Calculated properties

HfTiZr2Ta4Ge4 (space group P4mm, no. 99), +2% uniaxial strain along [100] by DFT-PBEsol => calculated band gap 0.00 eV
CsKGe2H6 (space group Pm, no. 6), on the lattice of RbKGe2H6 by DFT-HSE06 => calculated band gap 3.03 eV